| Crystal | Symmetry | Method | Density [g/cm³] | Energy above competing phases [meV/atom] | Cohesive energy [eV/atom] | lab value |
|---|---|---|---|---|---|---|
| defect chalcopyrite ZnGa2S4 | I-4 | r2SCAN+rVV10 | 3.84 | -32 | 3.76 | density 3.8 g/cm³ (thiogallate) |